Simulation summary

We ran TASK on a neutral As interstitial in Al7As6Sb (space group R3m) (42-atom cell) and found that its net μ$_{spin}$ per cell is 1 Bohr magnetons and its largest atomic spin magnetic moment is 0.284 Bohr magnetons.
We ran DFT (PBEsol) on the neutral point defect V$_{Cl}$ in Rb$_2$LiLuCl$_6$ (space group Fm-3m, cubic) (supercell of 40 atoms) and found that its net μ$_{spin}$ per cell is 1 Bohr magnetons and its largest atomic spin magnetic moment is 0.114 Bohr magnetons.
When the point defect P$_{S}$ (site 5 of 6) in HgZn$_5$S$_6$ (space group P3m1, trigonal) (1-in-24 replacement) is calculated with DFT (r2SCAN) (remark: doubtful: the moment doesn't fit the electron count, so bands are partly filled on this k-mesh), the net μ$_{spin}$ per cell is 0.556 Bohr magnetons and the largest atomic spin magnetic moment is 0.133 Bohr magnetons.
When Se substituting for F in KBrF4 (space group I4/mcm) (1 in 16) is calculated with r2SCAN+rVV10, the net μ$_{spin}$ per cell is 1 Bohr magnetons and the largest atomic spin magnetic moment is 0.520 Bohr magnetons.
We ran DFT (PBEsol) on the point defect Y$_{Sr}$ (site 1 of 2) in Ba$_7$Sr$_4$Ca (space group P-3m1, trigonal) (1-in-16 replacement) (remark: doubtful: the moment doesn't fit the electron count, so bands are partly filled on this k-mesh) and found that its net μ$_{spin}$ per cell is 0.829 Bohr magnetons and its largest atomic spin magnetic moment is 0.080 Bohr magnetons.
We ran hybrid DFT (HSE06) on the point defect Te$_{Bi}$ in Rb$_2$KAu$_3$Bi$_2$ (space group R-3m, rhombohedral) (1-in-8 replacement) (remark: doubtful) and found that its net μ$_{spin}$ per cell is 0.250 Bohr magnetons and its largest atomic spin magnetic moment is 0.028 Bohr magnetons.
We ran DFT (r2SCAN) on Yb substituting for Si (site 2 of 2) in moganite (SiO2) (space group C2/c) (1 in 12) and found that its net μ$_{spin}$ per cell is 2 Bohr magnetons and its largest atomic spin magnetic moment is 1.121 Bohr magnetons.
When the neutral point defect V$_{Ba}$ (site 1 of 2) in KBa$_2$TlI$_6$ (space group R3, rhombohedral) (supercell of 30 atoms) is calculated with BEEF-vdW, the net μ$_{spin}$ per cell is 1.964 Bohr magnetons and the largest atomic spin magnetic moment is 0.189 Bohr magnetons.
When the point defect Se$_{I}$ in a sheet of CaI$_2$ (1-in-24 replacement) is calculated with DFT (r2SCAN), the net μ$_{spin}$ per cell is 1 Bohr magnetons and the largest atomic spin magnetic moment is 0.662 Bohr magnetons.
When Sc substituting for Ba in Ba2LaTaO6 (space group R-3) (1 in 8) is calculated with rev-vdW-DF2, the net μ$_{spin}$ per cell is 0.998 Bohr magnetons and the largest atomic spin magnetic moment is 0.389 Bohr magnetons.
We ran BEEF-vdW on the point defect Mg$_{Ni}$ in LaNiO$_3$ (space group Imma, orthorhombic) (1-in-8 replacement) (remark: doubtful: the result may owe much to the strain of another method's geometry) and found that its net μ$_{spin}$ per cell is 3.201 Bohr magnetons and its largest atomic spin magnetic moment is 0.842 Bohr magnetons.
We ran DFT (PBEsol) on a neutral Rb vacancy (12-fold site) in Rb3CrH6 (space group Fm-3m) (40-atom cell) and found that its net μ$_{spin}$ per cell is 11 Bohr magnetons and its largest atomic spin magnetic moment is 2.084 Bohr magnetons.
When the point defect N$_{O}$ in Na$_2$CdTiO$_4$ (space group I-4, tetragonal) (1-in-16 replacement) is calculated with DFT (PBEsol), the net μ$_{spin}$ per cell is 1 Bohr magnetons and the largest atomic spin magnetic moment is 0.627 Bohr magnetons.
When the point defect Zn$_{Mo}$ in 2H-MoS$_2$ (space group P6$_3$/mmc, hexagonal) (1-in-18 replacement) is calculated with r2SCAN+rVV10, the net μ$_{spin}$ per cell is 2 Bohr magnetons and the largest atomic spin magnetic moment is 0.223 Bohr magnetons.
When the neutral point defect Os$_{Rb}$ in Rb$_2$OsF$_2$Cl$_4$ (space group C2/m, monoclinic) (supercell of 36 atoms) is calculated with DFT (r2SCAN), the net μ$_{spin}$ per cell is 7 Bohr magnetons and the largest atomic spin magnetic moment is 1.111 Bohr magnetons.
When the neutral point defect v$_{V}$ in ZrVF$_6$ (space group I4/mmm, tetragonal) (supercell of 32 atoms) is calculated with DFT (PBEsol) (remark: doubtful: the moment doesn't fit the electron count, so bands are partly filled on this k-mesh), the net μ$_{spin}$ per cell is 2.594 Bohr magnetons and the largest atomic spin magnetic moment is 2.153 Bohr magnetons.